First-principles data

- Al₁₀Ni₃CoTi₂ (Amm2): EAM (force field) (remark: doubtful: it relaxed to a cell whose proportions differ from the given one's by over 8%) transverse speed of sound in a polycrystal 2.846 km/s, elastic Debye temperature 379.8 K
- La2Co7PtSi2 (C2/m): MACE-MPA-0 (machine-learned potential) transverse speed of sound in a polycrystal 2.400 km/s, elastic Debye temperature 326.1 K
- Zn₂Au₃AgMg₂Sr₂ (C2): PET-MAD-S 1.6 (machine-learned potential) transverse speed of sound in a polycrystal 1.493 km/s, elastic Debye temperature 177.8 K
- Pt₃Fe₂VTi₆N₃ (C2/m): MACE-MPA-0 (machine-learned potential) transverse speed of sound in a polycrystal 2.994 km/s, elastic Debye temperature 426.9 K
- Ga₄Al₄Ti₄Cd₃Li (Fmm2): MACE-MPA-0 (machine-learned potential) transverse speed of sound in a polycrystal 3.140 km/s, elastic Debye temperature 407.7 K
- Ag₃CuTi₄Zr₄ (Cm): PET-OMat-S (machine-learned potential) transverse speed of sound in a polycrystal 2.443 km/s, elastic Debye temperature 305.5 K
- Co₃Sc₆AsP₂ (C2): DFT-r2SCAN transverse speed of sound in a polycrystal 3.577 km/s, elastic Debye temperature 463.4 K
- SnZn₈Sr₄GeSi₆ (I4̄2m): PET-OMAD-S (machine-learned potential) transverse speed of sound in a polycrystal 2.509 km/s, elastic Debye temperature 310.3 K
- Zn₂Cd₃Te₄Se (Cm): PET-MAD-S 1.6 (machine-learned potential) transverse speed of sound in a polycrystal 1.738 km/s, elastic Debye temperature 184.5 K
- HfH₂Se₂ (C2/m): DFT-PBEsol (remark: doubtful: it relaxed to a cell whose proportions differ from the given one's by over 8%) transverse speed of sound in a polycrystal 1.323 km/s, elastic Debye temperature 154.6 K
- PtNi₂CuTi₈ (I4/mmm): PET-OMat-S (machine-learned potential) transverse speed of sound in a polycrystal 2.739 km/s, elastic Debye temperature 369.1 K
- In₄Ag₈Y₃Ce (Pm3̄m): PET-OMat-S (machine-learned potential) transverse speed of sound in a polycrystal 1.644 km/s, elastic Debye temperature 197.3 K
- HgBe₃Te₃S (R3m): DFT-r2SCAN transverse speed of sound in a polycrystal 2.312 km/s, elastic Debye temperature 268.5 K
- NiCoFe₂Ge₈ (Immm): PET-OMat-S (machine-learned potential) transverse speed of sound in a polycrystal 2.808 km/s, elastic Debye temperature 361.8 K
- PtNiNa₄Se₄ (Cm): DFT-r2SCAN transverse speed of sound in a polycrystal 1.773 km/s, elastic Debye temperature 211.1 K
- Be₃Ba₃As₂PH₃ (R3): DFT-PBEsol transverse speed of sound in a polycrystal 3.049 km/s, elastic Debye temperature 385.5 K